{"compound": "BiSb3Te6", "space_group": "R-3m", "system": "Te on the Sb site", "method": "HSE06", "remark": "further charges may be stable", "(1+/1-) transition level above the valence band [eV]": 0.34, "(1+/1-) transition level below the conduction band [eV]": 0.18}